Calculated properties

gaseous SnF4(thf), name: tetrafluoro(tetrahydrofuran)tin; binary-encounter-Bethe (BEB) theory on G0W0 levels//ωB97X-D3(BJ) (remark: not checked against measurements); total electron-impact ionization cross section at 15 eV 0.564 Å²; total electron-impact ionization cross section at 20 eV 3.92 Å²; total electron-impact ionization cross section at 30 eV 10.1 Å²; total electron-impact ionization cross section at 50 eV 16.3 Å²; total electron-impact ionization cross section at 70 eV 18.4 Å²; total electron-impact ionization cross section at 100 eV 18.9 Å²